First-principles data

At the DFT (r2SCAN) level, molybdenum-site vanadium in a sheet of MgTeMoO6 (1 in every 4 substituted) shows a cell parameter a of 4.972 Å, a cell length b of 5.259 Å, a z_max − z_min of the atomic positions of 7.638 Å, an average of the 4 shortest interatomic distances from the doping site of 1.735 Å and a per-atom area change ΔA/A_0 of -1.366 %.
According to DFT (r2SCAN), the Na_{Sn} defect in cubic MnCo2Sn (Fm-3m, #225) (1 in every 8 substituted) has a cell parameter a of 5.947 Å, an average of the 8 shortest interatomic distances from the doping site of 2.596 Å and a change in cell volume per atom of -0.178 %.
According to DFT (r2SCAN), SrPtSn3 (Fmm2) has a cell parameter a of 6.872 Å, a cell length b of 6.884 Å, a c-axis length of 11.12 Å, a density of 8.068 g/cm³, an average nearest-neighbor distance ⟨d_NN⟩ of 2.824 Å and an average distance d_avg from Sr to the 17 nearest atoms of 3.704 Å.
According to DFT (PBEsol), rhombohedral EuRh3B (R-3m, #166) has a cell parameter a of 5.910 Å and a c-axis length of 7.240 Å.
According to hybrid DFT (HSE06), cubic CsBaIrH6 (F-43m, #216) has a cell parameter a of 8.373 Å, a density of 5.301 g/cm³, an average nearest-neighbor distance ⟨d_NN⟩ of 1.970 Å and a minimum nearest-neighbour distance of 1.679 Å.
According to r²SCAN+D3(BJ), trigonal ordered InSe0.875S0.125 (P3m1, #156) has a cell parameter a of 4.005 Å and a c-axis length of 33.58 Å.
At the DFT (r2SCAN) level, the Hg_{Ag} defect in monoclinic Au6Ag2Zn3 (C2/m, #12) (1 in every 6 substituted) (remark: doubtful: the k-mesh, or the interpolation on it, may be too coarse) shows a cell parameter a of 9.780 Å, a cell length b of 3.566 Å and a c-axis length of 10.94 Å.
At the DFT (r2SCAN) level, N substituting for O (site 3 of 4) in Cu2SO5 (C2/m) (1 in 20) shows a cell parameter a of 9.526 Å, a cell length b of 6.171 Å, a c-axis length of 7.362 Å, an average distance from the dopant site to its nearest neighbor of 1.589 Å and a change in cell volume per atom of -0.736 %.